Simulation summary

Task: estimate the r2SCAN meta-GGA result for Rh2TiIn (I4/mmm).
Answer: shear modulus G 81 GPa and elastic modulus (E) 213 GPa

Task: estimate the r2SCAN meta-GGA result for K2LiVO4 (C2/m).
Answer: bulk modulus K 41 GPa

Task: estimate the r²SCAN+rVV10 result for Ba3H2Si2O6 (R-3m).
Answer: formation energy from the elements -2.70 eV/atom

Q: What does G₀W₀@r²SCAN give for Bi2V2WMoO14 (P-1)?
A: The theoretical E_g (G0W0) is 3.23 eV.

Q: What does r2SCAN meta-GGA give for Ca2Sc5As5S2 (I4/mmm)?
A: The surface energy γ of the lowest-energy face in its most stable termination is 0.46 J/m^2 and the work function Φ for the most stable facet and termination is 2.73 eV.

Q: What does r2SCAN meta-GGA give for Cu2GaS3 (Cc)?
A: The magnetic moment is 0.00 μ_B/atom.

Task: estimate the r2SCAN meta-GGA result for Sr2CaFeSi4O12 (C2) (remark: the magnetic order is undecided).
Answer: magnetic moment 0.20 μ_B/atom

Task: estimate the r²SCAN+rVV10 result for RbScTeS (R-3m).
Answer: cell volume per atom 28.6 Å^3/atom

Q: What does r2SCAN meta-GGA give for HfTa2Fe2CuInSb2(100) surface (Imm2) (NM calculation)?
A: The vacuum work function is 4.18 eV.

Task: estimate the r2SCAN meta-GGA result for YIn5(BO3)6 (P-3).
Answer: theoretical energy band gap 3.71 eV

Q: What does r2SCAN meta-GGA give for Li2Y4W7O22 (P3)?
A: The theoretical energy band gap is 1.28 eV.

Q: What does r2SCAN meta-GGA give for SrPd2As2(114) surface (I4/mmm)?
A: The vacuum work function is 4.10 eV.